compound  theory  remark  result
tetragonal Bi2OS2(001) on a cubic BaSnO3(100) substrate  r2SCAN+rVV10  -  work of separation 1.51 J/m²; shortest distance across 2.55 Å; interface dipole 0.189 eV
monoclinic Li3TaO4(001) on a cubic CdS(100) substrate  r2SCAN+rVV10  -  work of separation 0.765 J/m²; shortest distance across 2.21 Å; interface dipole 0.206 eV
Fd-3m MgRh2O4(110) on Ia-3 Mg3P2(110)  r2SCAN+rVV10  -  work of separation 3.08 J/m²; shortest distance across 1.97 Å; interface dipole 0.0168 eV
cubic LaTe(100) on a cubic GaAs(100) substrate  r2SCAN+rVV10  this method failed a lab check: work of separation  work of separation 1.03 J/m²
cubic Ta(100) on a tetragonal MgSiAs2(110) substrate  r2SCAN+rVV10  this method failed a lab check: work of separation  work of separation 3.28 J/m²
hexagonal BeO(10-10) on a tetragonal Si3Ge(210) [diamond structure (310)] substrate  r2SCAN+rVV10  -  work of separation 0.836 J/m²; shortest distance across 1.81 Å; interface dipole -0.531 eV
tetragonal TeO2(110) on a tetragonal AgGaS2(101) substrate  r2SCAN+rVV10  -  work of separation 0.577 J/m²; shortest distance across 1.89 Å; interface dipole -0.960 eV
monoclinic NdS2(010) on a cubic Ge(100) substrate, lattice match 2  r2SCAN+rVV10  -  work of separation 1.11 J/m²; shortest distance across 2.21 Å; interface dipole -0.778 eV
cubic Nb3Al2C(100) on a cubic Xe(100) substrate  r2SCAN+rVV10  this method failed a lab check: work of separation  work of separation 0.251 J/m²
cubic HfO2(111) on an orthorhombic Pb3O4(110) substrate  r2SCAN+rVV10  -  work of separation 0.646 J/m²; shortest distance across 2.11 Å; interface dipole 1.20 eV
hexagonal Nb2AlC(0001) on a tetragonal AlInP2(112) [zincblende (110)] substrate, lattice match 3  r2SCAN+rVV10  this method failed a lab check: work of separation  work of separation 3.13 J/m²
rhombohedral NaNO3(0001) on a rhombohedral ZnGeO3(0001) substrate  r2SCAN+rVV10  -  work of separation 0.406 J/m²; shortest distance across 2.11 Å; interface dipole -0.357 eV
I-42d CuAlS2(101) on I4mm BaSrTi2O6(100) [perovskite (110)]  r2SCAN+rVV10  -  work of separation 1.46 J/m²; shortest distance across 1.76 Å; interface dipole 1.76 eV
hexagonal LaZn5(10-10) on a monoclinic Al2O3(100) substrate  r2SCAN+rVV10  this method failed a lab check: work of separation  work of separation 0.821 J/m²
cubic Pb(111) on a rhombohedral KNdTe2(0001) substrate  r2SCAN+rVV10  this method failed a lab check: work of separation  work of separation 0.243 J/m²
tetragonal HfH2(101) on a tetragonal MnAl(101) substrate  r2SCAN+rVV10  -  work of separation 2.53 J/m²; shortest distance across 1.89 Å; contact potential -1.10 eV